First-principles data

formula & case & functional & remark & result \\
\hline
V_O + 2 N (replacing 2 O beside the vacancy) near the a-InGaZnO$_{4}$/a-SiO$_{2}$ interface (model no. 2) & 0.5 Å from interface 2 on the amorphous InGaZnO$_{4}$ side & TASK & one site in one model; one charge is only metastable; the defect moves or rebonds away from this site; includes a wider rearrangement of the stack; the same calculation in HSE06 missed its lab check & defect level (0/-1) above E$_{V}$ of a-InGaZnO$_{4}$ 4.44 eV \\
O vacancy near the amorphous Al$_{2}$O$_{3}$/amorphous InGaZnO$_{4}$ interface & d = 0.7 Å from interface 2 into a-InGaZnO$_{4}$, first shell 1 Al / 1 Ga / 1 In & TASK & one site in one model; a metastable level in HSE06; the same calculation in HSE06 missed its lab check & defect level (+1/0) above E$_{V}$ of a-InGaZnO$_{4}$ 1.06 eV \\